Simulation summary

Crystal, Space group, System, Method, Remark, Result
pristine CoSi2(111) slab with Si-Co-Si trilayer termination after N adsorption at 8.2 per nm², -, 1.10 nm² cell, rev-vdW-DF2//r2SCAN+rVV10, "a rebuilt layer, which a real surface needn't reach", work function 4.74 eV; change in work function from the unmodified surface -0.56 eV
amorphous Al3O3N network, -, "reaction Al-O + HBr → Al-Br + H-O of one molecule with one Al-O bond, mean over 3 typical bonds", PBE0-D3(BJ) on r2SCAN+rVV10 geometries, the same calculation in r2SCAN+rVV10 missed its lab check on reaction energies; a learned potential made the glass; the search is unsure in glasses with a metal; many such bonds gave no path; at some sites the attacked bond doesn't fully break; at some sites it includes a lasting rearrangement of the glass, ΔEr with respect to the isolated gas molecule and the empty glass host (exothermic if < 0) 2.96 eV
tetragonal Ta4N5, I4/m, interstitial O diffusion, r2SCAN+rVV10 on rescaled r2SCAN geometries, not checked against measurements, migration energy for three-dimensional diffusion excluding zero-point energy 2.61 eV; energy barrier to diffusion in 3D with zero-point vibrational energy from r2SCAN 2.58 eV
amorphous indium-gallium oxide (1:5 In:Ga), -, "O atom (bonded to 3 Ga; 2.36 Å from the defect) at an O vacancy (charge +2; the missing O was bonded to 1 In and 2 Ga; nearest metals In at 1.9 Å, Ga at 2.0 Å, Ga at 2.6 Å, Ga at 2.7 Å and In at 3.3 Å)", r²SCAN, such values missed their lab check; a learned potential made the glass; includes a lasting rearrangement of the glass, nuclear quadrupole coupling constant C_Q of ¹⁷O 6.86 MHz; EFG asymmetry parameter η 0.22
the reaction MoO2(acac)2* → MoO(acac)2* + O* on Mo(110) precovered with 9.1 NH per nm², -, "1.75 nm² cell, acac: acetylacetonate", rev-vdW-DF2, "this method missed its lab check on clean surfaces' barriers; the layer has a lower arrangement that the search missed; the barrier may be too high, as the path starts above the reactants' lowest state; the layer rearranges into a higher form than its reference, and a lower one may exist; any barrier to entering the layer is left out", "Ea,app (from the gas-phase reactant) -2.47 eV"
"bare tetragonal SrTiO3(001), TiO2-ended", -, "ordered monolayer of the sulfonic acid C12H26O3S (R-SO3H → RSO3* + H*, R = dodecyl, H* on a surface anion), 4.95 molecules per nm², 3 per cell", rev-vdW-DF2, not checked against measurements, SAM formation energy per molecule vs the unfunctionalized surface and gas-phase precursor (negative if exothermic) -2.96 eV; area-normalised energy of reaction between the uncoated substrate and the vapour (negative when exothermic) -14.6 eV/nm²
InAs (F-43m) with Sn on 3.12% of the As sites (5.6×10²⁰ cm⁻³), -, "periodic array of neutral dopants, at the undoped r2SCAN+rVV10 lattice, no spin-orbit coupling", TASK on r2SCAN geometries, the same calculation in HSE06 missed its lab check, band-filling shift of the absorption edge for as many holes in the rigid bands of the dopant-free host 0.365 eV; optical effective mass of the undoped host at the same hole concentration in the rigid-band approximation 0.460 m0; rigid-band unscreened plasma energy of the pristine host at equal hole density 1.29 eV
cubic titanium(III) nitride, Fm-3m, "close-packed A-type step (square microfacet) on the Ti-terminated (111) surface, unreconstructed, one layer high, from the vicinal (112) surface with terraces 6.9 Å wide, second lowest-energy edge termination in PBEsol at midway chemical potentials, whose least coordinated atom is Ti with 3 neighbours, with 0.33 more N atoms per period than the crystal and its terraces would have", GGA-PBEsol, the same calculation in r2SCAN+rVV10 missed its lab check; the unreconstructed terrace may be unstable against steps, formation energy per step period at the center of the chemical potential range bounded by the pure elements -414 meV; step energy per unit length at chemical potentials midway between the pure-element limits -139.1 meV/Å; step formation energy per period in the Ti-rich limit (μ_Ti of pure Ti) 234 meV; step formation energy per period in the N-rich limit (μ_N of pure N) -1062 meV
BN, F-43m, Sc on B's site, DD-RSH-CAM, -, emission FWHM at 300 K for electron capture in charge state +1 0.71 eV
gas-phase formation of SiH3OCH3 and AlH2(CH3O) from SiH2(OCH3)2 and AlH3 via ligand exchange, -, -, transition-state theory with Eckart tunneling on r2SCAN-D4//ωB97X-D3(BJ), "not checked against measurements; overstated, as the saddle lies below the reactants", log10 of the high-pressure-limit rate constant (cm³ molecule⁻¹ s⁻¹) at 100 °C -9.3; log10 of the high-pressure-limit rate constant (cm³ molecule⁻¹ s⁻¹) at 200 °C -9.3; log10 of the high-pressure-limit rate constant (cm³ molecule⁻¹ s⁻¹) at 300 °C -9.4; log10 of the high-pressure-limit rate constant (cm³ molecule⁻¹ s⁻¹) at 400 °C -9.7
Co_n (n = 4) on bare rutile-phase TiO2(110), -, "lowest form found, unreacted with the surface", GGA-PBEsol, the same calculation in r2SCAN+rVV10 missed its lab check; an atom lies within the surface; includes the cost of raising sunken adatoms to the surface; includes a change of depth between the clusters; depends on the slab's thickness, E_(N−1) + E1 − EN (adsorbed clusters and isolated adatom) -0.18 eV
SiH2I adsorbed on Si-terminated tetragonal MoSi2(112) precovered with 14.5 F per nm², -, 1.24 nm² cell, r2SCAN+rVV10//rev-vdW-DF2, "the same calculation in rev-vdW-DF2 missed its lab check on clean surfaces; the surface itself rearranges; the layer rearranges into a higher form than its reference, and a lower one may exist; the layer has a lower arrangement that the search missed; may include a further rebuilding of the surface", E_f [SiH4(g)/HI(g)/H2(g) reference] -1.04 eV; ΔE_ads relative to the clean surface (positive = weaker adsorption) 0.78 eV
gaseous GaCl2(NiPr2), -, name: dichloro(diisopropylamido)gallium, G0W0@ωB97X-D3(BJ)//ωB97X-D3(BJ), not checked against measurements, "negative of the energy of occupied level 14 relative to vacuum, counted from the highest, degenerate levels grouped 15.3 eV; negative of the energy of occupied level 15 relative to vacuum, counted from the highest, degenerate levels grouped 16.0 eV; negative of the energy of occupied level 16 relative to vacuum, counted from the highest, degenerate levels grouped 16.9 eV; negative of the energy of occupied level 17 relative to vacuum, counted from the highest, degenerate levels grouped 18.6 eV; negative of the energy of occupied level 18 relative to vacuum, counted from the highest, degenerate levels grouped 20.1 eV; negative of the energy of occupied level 19 relative to vacuum, counted from the highest, degenerate levels grouped 22.6 eV"
perovskite BaTiO3 with 4 Na for Ba and 4 Nb for Ti in 8 formula units, -, "one quasi-random cell, stress-free, space group Cc, pseudocubic axes a ≤ b ≤ c", GGA-PBEsol, not checked against measurements; includes local shifts around the defects, average a-axis polar displacement of titanium atoms 0.103 Å; average polar displacement of Ti along b 0.115 Å; site-averaged Ti polar displacement δc 0.115 Å
an extra Fe atom in amorphous Al2O3, -, "charge +3, Fermi level at mid-gap, mean over cells' lowest sites", PBEsol on r2SCAN geometries, not checked against measurements; a learned potential made the glass; the glass settled further in some cells, insertion energy relative to bulk Fe 3.08 eV; solution energy referenced to the isolated Fe atom -2.58 eV
amorphous oxide with a metal composition of In:Ga:Zn = 1:3:2, -, "Ga atom (bonded to 4 O; 3.63 Å from the defect) at an O vacancy holding two H (charge 0; as two H on metals; the missing O was bonded to 1 Ga and 3 Zn; nearest metals Zn at 1.7 Å, Zn at 2.0 Å, Ga at 2.3 Å, Zn at 2.9 Å and Ga at 3.2 Å)", LAK on r2SCAN geometries, "such values missed their lab check; a learned potential made the glass; the sign means little, as η is near 1", ⁷¹Ga NMR quadrupolar coupling parameter C_Q -20.3 MHz
otherwise clean Si(001)-2×1 under +3.0% in-plane strain, -, "reaction SiH3* → SiH2* + H* (decomposition of an adsorbed fragment; the group's H moves to a surface Si atom that is two bonds from its site) at the two atoms of one dimer (Si-SiH3 and Si-H), 2.51 nm² cell", transition-state theory on HSE06-D3(BJ)//r2SCAN+rVV10, r2SCAN+rVV10 missed its lab check on barriers; a bare dimer is flat rather than buckled in some state; a spin crossing wasn't calculated; on this stretched face a flat dimer may be lower; this method's largest rise lies between other states, "log₁₀ of the first-order rate constant for crossing the barrier from the start of the path, in s⁻¹, at 400 °C 5.8; log₁₀ of the first-order rate constant for crossing the barrier from the start of the path, in s⁻¹, at 600 °C 7.3; log₁₀ of the first-order rate constant for crossing the barrier from the start of the path, in s⁻¹, at 800 °C 8.2; log₁₀ of the first-order rate constant for crossing the barrier from the start of the path, in s⁻¹, at 1000 °C 8.9"
reaction Ta((CH3)3CN)(N(CH3)2)(NH3)* → Ta((CH3)3CN)(N(CH3)2)(NH2)* + H* on N-terminated ε-TaN(10-11), -, -, rev-vdW-DF2, this method missed its lab check, energy barrier for the surface reaction from the adsorbed initial state 0.55 eV
2H-aluminium nitride, -, "Ge–Mg complex (Ge_Al–Mg_Al), charge +1, spin 1/2, about Cs symmetry, nucleus: N with 4 Al at 1.88 to 1.90 Å, 2.9 Å from the atom with the most spin", r2SCAN on HSE06 geometries, -, CQ(¹⁴N) 0.40 MHz; net unpaired spin inside the atomic Voronoi polyhedron 0.064 electrons
α-AlF3(01-12) with one extra AlF3 formula unit, -, "reaction Al(N2H4)2* + 3 F* → AlF3(N2H4)2(g) at the added Al atom (originally bonded to 5 F), 1.92 nm² cell", r2SCAN+rVV10, not checked against measurements; a state may be metastable, ΔE_des of the etch product 4.65 eV
amorphous Ga-Zn oxide (Ga:Zn = 1:2), -, "Zn atom (bonded to 4 O at 1.91 to 2.07 Å), defect-free, quenched sample 3", r²SCAN, "such values missed their lab check; a learned potential made the glass; the sign means little, as η is near 1", nuclear quadrupole coupling constant C_Q of ⁶⁷Zn 24.1 MHz; EFG asymmetry parameter η 1
"fluorinated bixbyite In2O3(111), 3.4 bridge-bonded F per nm²", -, "recoil ejection of O from the surface, kick 50° from the outward normal at a random open azimuth to the O atom, which has 3 O-In bonds to the surface and lies 0.63 Å below the highest atom, 1.78 nm² cell at 0 K", r²SCAN, on a coarse k-mesh that may miss the band edges, calculated slab band gap before the recoil 1.75 eV
a shorted capacitor of tetragonal (P4mm) PbTiO3 (001) between Rh(001) electrodes, -, "16 cation planes thick, ending in TiO2 below and PbO above, fcc Rh strained to fit the film, abrupt single-domain model, polarized away from the top interface", PBEsol on r2SCAN+rVV10 geometries, "not checked against measurements; carriers spilled into the film in r2SCAN+rVV10, so barriers and fields reflect a pinned band edge, not the interface", out-of-plane electric field in the film (negative when opposite to the polarization) -3.8 MV/cm
GaSb (space group F-43m) doped with 2.7×10²⁰ cm⁻³ Si occupying 1.56% of the Sb sublattice, -, "periodic array of neutral dopants, at the undoped r2SCAN+rVV10 lattice, no spin-orbit coupling", LAK on r2SCAN geometries, not checked against measurements, "L-valley offset from the conduction band edge in the undoped material 0.129 eV; L-valley energy shift with respect to the CB edge due to doping -0.002 eV; Ec(0.81 ΓX) − E_CBM in the undoped host 0.464 eV; shift in CB valley position relative to EC after doping, at 0.81 of the distance from the zone center to X -0.003 eV"